Simulation summary

r²SCAN+D4 run on C20H28S4 (P-1, No. 2) finished: computed E_g = 1.5 eV
HSE06 run on ZnAl2O4 spinel (Fd-3m, No. 227), +1.5% shear strain between [001] and [110] finished: computed E_g = 5.9 eV
LAK run on PdAu2Zn5 (I4/mmm, No. 139) finished: computed E_g = 0.0 eV
SOGGA11-X run on Na2CdSiSeS3 (Cmm2, No. 35) finished: computed E_g = 5.2 eV